## ScY5S6 [C2/m, monoclinic]
r²SCAN results
elastic constant (C46): 37.0 GPa

## Ca2Cu2Zn [C2/c]
r²SCAN results
elastic constant (C11): 78.2 GPa
elastic constant (C12): 30.0 GPa
elastic constant (C13): 48.1 GPa
elastic constant (C22): 80.6 GPa
elastic constant (C23): 36.3 GPa
elastic constant (C33): 78.8 GPa

## LaPdAl11 [C2/m]
r²SCAN results
elastic constant (C11): 154 GPa
elastic constant (C12): 58.8 GPa
elastic constant (C13): 68.6 GPa
elastic constant (C22): 168 GPa
elastic constant (C23): 70.2 GPa
elastic constant (C33): 103 GPa

## Cu4Ni2La3 [C2/m, monoclinic]
r²SCAN results
elastic constant (C46): 4.6 GPa

## Bi2Mg2Ba [I4/mmm, tetragonal]
r²SCAN+rVV10 results
elastic constant (C11): 77.7 GPa
elastic constant (C12): 11.4 GPa
elastic constant (C13): 20.1 GPa
elastic constant (C33): 63.1 GPa
elastic constant (C44): 10.1 GPa
elastic constant (C66): 19.5 GPa

## ErCrB4 [Pbam]
r²SCAN results
elastic constant (C11): 529 GPa
elastic constant (C12): 72.2 GPa
elastic constant (C13): 70.9 GPa
elastic constant (C22): 526 GPa
elastic constant (C23): 76.6 GPa
elastic constant (C33): 413 GPa

## ZnTeF6 [R-3, rhombohedral]
r²SCAN results
elastic constant (C11): 38.4 GPa
elastic constant (C12): -7.0 GPa
elastic constant (C13): 20.1 GPa
elastic constant (C33): 65.1 GPa
elastic constant (C44): 34.1 GPa
elastic constant (C14): -15.6 GPa

## FeNi2PdN [P4/mmm]
r²SCAN results
elastic constant (C11): 362 GPa
elastic constant (C12): 143 GPa
elastic constant (C13): 139 GPa
elastic constant (C33): 358 GPa
elastic constant (C44): 71.7 GPa
elastic constant (C66): 56.9 GPa

## Ga2CoF9 [C2/m, monoclinic]
r²SCAN+U results
elastic constant (C46): -42.9 GPa

## Cs2UO2Cl4 (caesium uranyl chloride) [C2/m, monoclinic]
r²SCAN+rVV10 results
elastic constant (C11): 31.1 GPa
elastic constant (C12): 12.5 GPa
elastic constant (C13): 13.5 GPa
elastic constant (C22): 28.5 GPa
elastic constant (C23): 14.5 GPa
elastic constant (C33): 30.7 GPa

## C10H10F2S2 [P-1, triclinic]
r²SCAN+rVV10 results
elastic constant (C24): 0.4 GPa
elastic constant (C25): -0.3 GPa
elastic constant (C26): -2.3 GPa
elastic constant (C34): 2.0 GPa
elastic constant (C35): -1.1 GPa
elastic constant (C36): 0.9 GPa

## Gd2Ge2O7 (gadolinium digermanate) [P1, triclinic]
r²SCAN results
elastic constant (C11): 226 GPa
elastic constant (C12): 84.4 GPa
elastic constant (C13): 78.1 GPa
elastic constant (C22): 178 GPa
elastic constant (C23): 107 GPa
elastic constant (C33): 203 GPa